| Formula | Space group | Functional | Remark | Result |
|---|---|---|---|---|
| Zr3TiN4 | #65 | r²SCAN | - | mean surface energy of the equilibrium morphology 1.524 J m⁻²; Wulff shape flatness 1; elongation of the Wulff shape 1.02; sphericity (Wulff construction) 0.81; formation energy E_f of 5 nm NPs -1.732 eV atom⁻¹ |
| anti-CdI2-type Ti2O | #164 | r²SCAN | - | mean surface energy of the equilibrium morphology 1.91 J m⁻²; percentage area of the main crystallographic form in the equilibrium habit 60 %; Wulff shape flatness 1.1; elongation of the Wulff shape 1; sphericity (Wulff construction) 0.90; formation energy E_f of 5 nm NPs -1.787 eV atom⁻¹ |
| Cu2CdSiS4 | Pmn21 | r²SCAN+rVV10 | - | mean surface energy of the equilibrium morphology 0.546 J m⁻²; formation energy E_f of 5 nm NPs -0.549 eV atom⁻¹ |
| half-Heusler MgPtSb | - | r²SCAN+rVV10 | - | mean surface energy of the equilibrium morphology 1.16 J m⁻²; percentage area of the main crystallographic form in the equilibrium habit 43 %; Wulff shape flatness 1; elongation of the Wulff shape 1; sphericity (Wulff construction) 0.95; formation energy E_f of 5 nm NPs -0.572 eV atom⁻¹ |
| Ge2Te | #63 | rVV10 | - | mean surface energy of the equilibrium morphology 0.42 J m⁻²; percentage area of the main crystallographic form in the equilibrium habit 47 %; Wulff shape flatness 1.98; elongation of the Wulff shape 1.12; sphericity (Wulff construction) 0.85; formation energy E_f of 5 nm NPs 0.117 eV atom⁻¹ |
| rock-salt LaO | #225 | r²SCAN | - | mean surface energy of the equilibrium morphology 0.916 J m⁻²; percentage area of the main crystallographic form in the equilibrium habit 63 %; Wulff shape flatness 1; elongation of the Wulff shape 1; sphericity (Wulff construction) 0.90; formation energy E_f of 5 nm NPs -2.926 eV atom⁻¹ |
| Nb3Be3B | #63 | r²SCAN | - | mean surface energy of the equilibrium morphology 2.92 J m⁻²; percentage area of the main crystallographic form in the equilibrium habit 20 %; Wulff shape flatness 1; elongation of the Wulff shape 1.03; sphericity (Wulff construction) 0.97; formation energy E_f of 5 nm NPs -0.133 eV atom⁻¹ |
| ZrCo4Ga3 | #123 | r²SCAN | - | mean surface energy of the equilibrium morphology 1.768 J m⁻²; Wulff shape flatness 1; elongation of the Wulff shape 1.09; sphericity (Wulff construction) 0.93; formation energy E_f of 5 nm NPs -0.103 eV atom⁻¹ |
| Y4HgS2 | #63 | GGA-PBEsol | - | mean surface energy of the equilibrium morphology 1.028 J m⁻²; percentage area of the main crystallographic form in the equilibrium habit 50 %; Wulff shape flatness 1.03; elongation of the Wulff shape 1.08; sphericity (Wulff construction) 0.90; formation energy E_f of 5 nm NPs -1.249 eV atom⁻¹ |
| Zr4Ta2C5 | R-3m | r²SCAN | - | mean surface energy of the equilibrium morphology 1.90 J m⁻²; percentage area of the main crystallographic form in the equilibrium habit 96.8 %; Wulff shape flatness 1; elongation of the Wulff shape 1.06; sphericity (Wulff construction) 0.81; formation energy E_f of 5 nm NPs -0.676 eV atom⁻¹ |
| CsSc3Te4 | #164 | r²SCAN | - | mean surface energy of the equilibrium morphology 0.40 J m⁻²; percentage area of the main crystallographic form in the equilibrium habit 40 %; Wulff shape flatness 1.194; elongation of the Wulff shape 1; sphericity (Wulff construction) 0.89; formation energy E_f of 5 nm NPs -1.298 eV atom⁻¹ |
| ScMoO4 | #13 | r²SCAN | - | mean surface energy of the equilibrium morphology 0.96 J m⁻²; percentage area of the main crystallographic form in the equilibrium habit 32 %; elongation of the Wulff shape 1.186; formation energy E_f of 5 nm NPs -2.714 eV atom⁻¹ |
| La4Co2Sn5 | #38 | r²SCAN | with most of the surface rearranged | mean surface energy of the equilibrium morphology 0.764 J m⁻²; percentage area of the main crystallographic form in the equilibrium habit 44 %; Wulff shape flatness 1.06; elongation of the Wulff shape 1.08; sphericity (Wulff construction) 0.95; formation energy E_f of 5 nm NPs -0.373 eV atom⁻¹ |
| monoclinic RbTaO3 | C2/m | r²SCAN | - | mean surface energy of the equilibrium morphology 0.49 J m⁻²; percentage area of the main crystallographic form in the equilibrium habit 50 %; Wulff shape flatness 1.386; elongation of the Wulff shape 1.04; sphericity (Wulff construction) 0.83; formation energy E_f of 5 nm NPs -2.781 eV atom⁻¹ |
| Sc2BiSe | #166 | GGA-PBEsol | - | mean surface energy of the equilibrium morphology 0.491 J m⁻²; percentage area of the main crystallographic form in the equilibrium habit 100 %; Wulff shape flatness 1; elongation of the Wulff shape 1.03; sphericity (Wulff construction) 0.81; formation energy E_f of 5 nm NPs -1.085 eV atom⁻¹ |
| CuVO3 | #15 | r²SCAN+U | with most of the surface rearranged | mean surface energy of the equilibrium morphology 0.38 J m⁻²; percentage area of the main crystallographic form in the equilibrium habit 41 %; Wulff shape flatness 1.31; elongation of the Wulff shape 1.15; formation energy E_f of 5 nm NPs -1.733 eV atom⁻¹ |